First-principles data

formula  space group  case  method  remark  average electron effective mass [m₀]  experiment
alpha-elemental boron  -  -  GLLB-SC  -  0.63  B (β-rhombohedral, R-3m): electron mass = 4.5 m_e
Sr2Ba2Mg2P2BiSb  #8  -  HSE06  doubtful  0.39  -
Ca3HfTiMnO9  #156  -  r²SCAN  doubtful  0.74  -
C8H16N2O8S2  #2  uniaxially strained by -1.5% along [001], zero transverse strain  HSE06+D3  doubtful: the result may have an error that comes from the set-up or the analysis  3.87  -